| Compound | Space group | System | Functional | Remark | Surface energy σ [J/m²] |
|---|---|---|---|---|---|
| Co3RhMn4 | I4/mmm, tetragonal | (100) surface, thickness t = 8.1 Å | PET-OMat-S (machine-learned potential) | - | 2.24 |
| Ir5Ti4Sc | P4/mmm, tetragonal | (101) surface, thickness t = 8.7 Å | rMS-RPBEl | doubtful: it includes the strain energy of another functional's geometry | 2.58 |